Compound  Symmetry  Case  Method  Result  measured
PbFCl-type calcium bromide fluoride  P4/nmm  -  r2SCAN+rVV10  D<sub>calc</sub> 3.89 g/cc; E<sub>compound</sub> − E<sub>competing</sub> phases -42 meV atom⁻¹; cohesive energy 4.86 eV per atom  -
BaAg2Zn3  P6/mmm  -  DFT (r2SCAN)  D<sub>calc</sub> 7.22 g/cc; E<sub>compound</sub> − E<sub>competing</sub> phases 70 meV atom⁻¹; cohesive energy 2.20 eV per atom; DOS(E<sub>F</sub>) 0.48 per eV per atom  -
CaLu<sub>2</sub>Se<sub>4</sub>  Pnma  -  DFT (r2SCAN)  D<sub>calc</sub> 6.49 g/cc; E<sub>compound</sub> − E<sub>competing</sub> phases 13 meV atom⁻¹; cohesive energy 5.13 eV per atom  CaLu2Se4 (rhombohedral): density 6.1 g/cm³ (X-ray)
BaPd<sub>2</sub>Sb<sub>2</sub>  P4/nmm  -  DFT (r2SCAN)  D<sub>calc</sub> 8.03 g/cc; E<sub>compound</sub> − E<sub>competing</sub> phases -32 meV atom⁻¹; cohesive energy 3.93 eV per atom; DOS(E<sub>F</sub>) 0.51 per eV per atom  -
Sn<sub>3</sub>O<sub>4</sub> (tritin tetroxide)  P2<sub>1</sub>/c  -  r2SCAN+rVV10  D<sub>calc</sub> 6.18 g/cc; E<sub>compound</sub> − E<sub>competing</sub> phases 25 meV atom⁻¹; cohesive energy 4.76 eV per atom  -
Ti<sub>3</sub>MoGa<sub>2</sub>  Cmmm  -  DFT (r2SCAN)  D<sub>calc</sub> 6.72 g/cc; E<sub>compound</sub> − E<sub>competing</sub> phases -28 meV atom⁻¹; cohesive energy 4.70 eV per atom; DOS(E<sub>F</sub>) 0.29 per eV per atom  -
RbK₃(TeO₃)₂  P3  -  r2SCAN+rVV10  D<sub>calc</sub> 3.82 g/cc; cohesive energy 3.81 eV per atom  -
CaRhTeO<sub>6</sub>  P312  -  r2SCAN+rVV10  D<sub>calc</sub> 5.29 g/cc; E<sub>compound</sub> − E<sub>competing</sub> phases 21 meV atom⁻¹; cohesive energy 4.73 eV per atom  -
Hf<sub>2</sub>MoTl  P4/mmm  -  DFT (r2SCAN)  D<sub>calc</sub> 13.51 g/cc; E<sub>compound</sub> − E<sub>competing</sub> phases -44 meV atom⁻¹; cohesive energy 5.23 eV per atom; DOS(E<sub>F</sub>) 0.53 per eV per atom  -
CrAu4  I4/m  -  DFT (r2SCAN)  D<sub>calc</sub> 16.35 g/cc; E<sub>compound</sub> − E<sub>competing</sub> phases -5 meV atom⁻¹; cohesive energy 3.52 eV per atom; DOS(E<sub>F</sub>) 0.25 per eV per atom  -
Y<sub>24</sub>ZnTa<sub>8</sub>N<sub>32</sub>  Fmmm  NM calculation  DFT (r2SCAN)  D<sub>calc</sub> 7.78 g/cc; cohesive energy 6.50 eV per atom; DOS(E<sub>F</sub>) 0.202 per eV per atom  -
ZrCoSi  Pnma  -  DFT (r2SCAN)  D<sub>calc</sub> 6.68 g/cc; E<sub>compound</sub> − E<sub>competing</sub> phases -37 meV atom⁻¹; cohesive energy 5.84 eV per atom; DOS(E<sub>F</sub>) 0.45 per eV per atom  -
Ag<sub>3</sub>F<sub>8</sub>  P2<sub>1</sub>/c  -  DFT (r2SCAN)  D<sub>calc</sub> 5.28 g/cc; E<sub>compound</sub> − E<sub>competing</sub> phases -5 meV atom⁻¹; cohesive energy 2.65 eV per atom  -
U<sub>4</sub>Os<sub>7</sub>Si<sub>6</sub>  Im-3m  NM calculation  DFT (r2SCAN)  D<sub>calc</sub> 14.93 g/cc; cohesive energy 6.84 eV per atom; DOS(E<sub>F</sub>) 0.929 per eV per atom  -
Ca<sub>6</sub>Cu<sub>2</sub>Sn<sub>7</sub>  C2/m  -  DFT (r2SCAN)  D<sub>calc</sub> 4.98 g/cc; E<sub>compound</sub> − E<sub>competing</sub> phases -5 meV atom⁻¹; cohesive energy 3.49 eV per atom; DOS(E<sub>F</sub>) 0.27 per eV per atom  -
Na2Mg(SO3)2·2H2O  P-1  -  r2SCAN+rVV10  D<sub>calc</sub> 2.36 g/cc; E<sub>compound</sub> − E<sub>competing</sub> phases 54 meV atom⁻¹; cohesive energy 4.14 eV per atom  -
Fe<sub>5</sub>Co<sub>2</sub>  R-3m  -  DFT (r2SCAN)  D<sub>calc</sub> 8.19 g/cc; E<sub>compound</sub> − E<sub>competing</sub> phases -2 meV atom⁻¹; cohesive energy 4.83 eV per atom; DOS(E<sub>F</sub>) 0.29 per eV per atom  -
V2TcOs  Fm-3m  -  DFT (r2SCAN)  D<sub>calc</sub> 11.93 g/cc; E<sub>compound</sub> − E<sub>competing</sub> phases -15 meV atom⁻¹; cohesive energy 6.35 eV per atom; DOS(E<sub>F</sub>) 0.76 per eV per atom  -
KNa<sub>2</sub>Sb  Fm-3m  -  r2SCAN+rVV10  D<sub>calc</sub> 3.05 g/cc; E<sub>compound</sub> − E<sub>competing</sub> phases -18 meV atom⁻¹; cohesive energy 2.08 eV per atom  -
BaLa<sub>2</sub>O<sub>4</sub>  Fd-3m  -  r2SCAN+rVV10  D<sub>calc</sub> 5.57 g/cc; E<sub>compound</sub> − E<sub>competing</sub> phases 46 meV atom⁻¹; cohesive energy 6.60 eV per atom  -
PbY4N3  P63/mmc  -  DFT (r2SCAN)  D<sub>calc</sub> 7.03 g/cc; E<sub>compound</sub> − E<sub>competing</sub> phases 17 meV atom⁻¹; cohesive energy 5.83 eV per atom; DOS(E<sub>F</sub>) 0.16 per eV per atom  -
TiMoN<sub>2</sub>  P4/mmm  -  DFT (r2SCAN)  D<sub>calc</sub> 7.23 g/cc; E<sub>compound</sub> − E<sub>competing</sub> phases 195 meV atom⁻¹; cohesive energy 6.02 eV per atom; DOS(E<sub>F</sub>) 0.47 per eV per atom  -
Tl16Hg7PtTe16  P1  -  r2SCAN+rVV10  D<sub>calc</sub> 8.78 g/cc; E<sub>compound</sub> − E<sub>competing</sub> phases 53 meV atom⁻¹; cohesive energy 2.47 eV per atom  -
chalcopyrite ZnGeSb<sub>2</sub>  I-42d  -  r2SCAN+rVV10  D<sub>calc</sub> 5.65 g/cc; E<sub>compound</sub> − E<sub>competing</sub> phases 15 meV atom⁻¹; cohesive energy 2.86 eV per atom  -